Computed values

When CHCHCCHC adsorbed on Co/Si-terminated CoSi2(110) is calculated with rev-vdW-DF2, the shortest adsorbate-to-substrate C–Si bond distance is 1.87 Å, the shortest adsorbate-to-substrate C–Co bond distance is 1.90 Å, the longest C-C bond length in the adsorbate is 1.46 Å and the longest C-H bond length in the adsorbate is 1.10 Å.